DFT results

HfTiNb2Ge8 (C222, #21) by r2SCAN → density of states within about 0.4 eV of the Fermi level 0.319 states/eV per atom